At the optB86b-vdW level, V6Bi3Sb [R3m] (remark: doubtful: it includes the strain energy of another functional's geometry) shows a formation energy referenced to the R-3m phases of V3Sb2 and V3Bi2 of 12.63 meV/atom.